Calculated properties

| Formula | Case | Theory | Remark | Mean cation–H2O bond distance for 1-fold coordinated H2O at the surface [Å] | ⟨q_Bader⟩ of μ_1-H2O at the surface [e] |
|---|---|---|---|---|---|
| vacuum-separated HfO2 (100) slab containing 8 cation planes and constructed from the tetragonal structure (space group P42/nmc) | hkl in the 3.6 × 3.6 × 5.2 Å cell setting, 2 H2O/37 Å² adsorbed on each face | r²SCAN+rVV10 | not checked against measurements | 2.26 | 0.02 |